Ru in place of one Co atom 0.9 Å below the Co/Si-terminated CoSi(100) surface by RPBE on rescaled rev-vdW-DF2 geometries (remark: the same calculation in rev-vdW-DF2 missed its lab check on pure metals) → segregation energy (from the like site 4.3 Å deep, negative if this site is favored) -0.35 eV
Pt substituting for one Rh atom at a depth of 0.2 Å in Al/Rh-terminated RhAl(110) by r²SCAN+rVV10 on rescaled rev-vdW-DF2 geometries (remark: the same calculation in rev-vdW-DF2 missed its lab check on pure metals) → substitution energy (Pt taken from solid Pt, Rh returned to solid Rh) -0.51 eV, segregation energy (from the like site 4.3 Å deep, negative if this site is favored) -0.82 eV
single oxygen vacancy flanked by 2 N that substitute for 2 O, near the interface of amorphous Al$_2$O$_3$ on amorphous InGaZnO$_4$, 5.1 Å deep in a-Al$_2$O$_3$, measured from interface 1 by r2SCAN (remark: one site in one model; a nearby site is lower; a lower state of another sort isn't counted; a lower structure may be missing; includes a wider rearrangement of the stack; not checked against measurements) → passivation reaction energy (negative if exothermic) exchanging atoms with N2 molecules and O2 molecules (Fermi level at mid-gap of amorphous InGaZnO4) 8.32 eV
Mo (Im$\bar{3}$m, #229), freestanding 0.46-nm-thick (111)-oriented thin film, 5-atomic-layer film with current flowing along [1$\bar{2}$1] at 300 K by RPBE on rescaled r²SCAN geometries (remark: not checked against measurements; very sensitive to the Fermi level) → ballistic conductance per width 1.53 G₀/nm, ballistic conductance per cross-sectional area 0.258 ×10¹⁵ S/m², ratio to the bulk's ballistic conductance per area 0.214, ratio to the bulk's conductivity (at the same constant relaxation time) 0.0693